Calculated properties

GGA-PBEsol run on CuPt2W (110) surface [P4/mmm], 5.9 Å film finished: specific surface energy = 2.7 J/m2